Task: estimate the WC result for Sn<sub>3</sub>PbS<sub>4</sub> (Pm-3m) (remark: doubtful: it includes the strain energy of another functional's geometry).
Answer: ΔE<sub>mix</sub> vs. Fm-3m PbS and Fm-3m SnS 6.288 meV atom⁻¹